{"formula": "ScInGa2Al4O12", "sg": "Pm, monoclinic", "xc": "HSEsol", "remark": "doubtful: it includes the strain energy of another functional's geometry", "enthalpy of mixing ΔH_mix from the Pm end members ScGaAl2O6 and InGaAl2O6 [meV atom⁻¹]": 0.258}